DFT results

With r2SCAN+U, we obtain for RuFeSr4O8 [Cmmm] (remark: without LO-TO splitting) an ω_max(Γ) of 779 cm^-1. With r2SCAN meta-GGA, we obtain for Ba2H3Br [P-3m1] a sum of the elastic compliance constants s11 and s12 at 0 K of 14.3 1/TPa, an elastic compliance S13 at 0 K of -4.55 1/TPa and an elastic compliance S33 at 0 K of 23.7 1/TPa. With r2SCAN+rVV10 and r2SCAN, we obtain for AlGaTe2 [P-6m2] (remark: signs depend on the cell's orientation) a piezoelectric charge coefficient d22 of 1.8 pC/N. With r2SCAN meta-GGA, we obtain for Ti2Tb2O5S2 [I4/mmm] a constant-volume specific heat (Cv, 298 K) of 0.399 J/(g K). Calculations on NbSr2Li3N4 [Pnnm] with HSE06 hybrid DFT yield a high-frequency relative permittivity of 5.00, an optical refractive index of 2.24, a birefringence of 0.059, a reflectance in the transparent region below the gap of 0.146 and a clamped-ion polarisability of 18.5 Å³ per formula unit. With r2SCAN meta-GGA, we obtain for half-Heusler PtGdSb (at 600 K) a frequency below which phonons contribute 50% of κ_L in 100 nm grains of 58 cm^-1 and a frequency below which phonons contribute 90% of κ_L in 100 nm grains of 143 cm^-1. Calculations on Nb4Ca3O12F2 [R-3m] with r2SCAN meta-GGA (remark: has imaginary modes) yield a maximum imaginary frequency in the phonon spectrum (given as negative) of -124 cm^-1 and a highest phonon frequency ω_max of 895 cm^-1. With r2SCAN+U, we obtain for LiMn3(HSeO3)6(SeO3)2 [R-3] an rms displacement of Se along c at 298 K of 0.109 Å, a u_rms of Se perpendicular to c at 298 K of 0.102 Å, an rms displacement of O along c at 298 K of 0.136 Å and a u_rms of O perpendicular to c at 298 K of 0.125 Å.